First-principles data

ordered Ge1.5Si1.5N4 [P-6], oxygen replacing nitrogen (O(N)) (next to 3 Ge), 6.25% O by HSE (remark: doubtful) -> net spin moment of the cell 0.000 μB, largest spin moment on one atom 0.000 μB
ScAuGe [P63mc], (11-20) surface, 8.6 Å film by GGA-PBEsol -> mean distance to the nearest neighbour 2.605 Å, distance between the film's outermost nuclei 6.859 Å, shortest distance between two atoms 2.538 Å